Crystal  Space group  Theory  K0 [GPa]
YSc2InN4  R3m  PET-OMAD-S (machine-learned potential)  184
CoCu  Cmmm  SevenNet-l3i5 (machine-learned potential)  203
In5ScN6  P31m  PBEsol  138
ZrWC  P3m1  PBEsol  231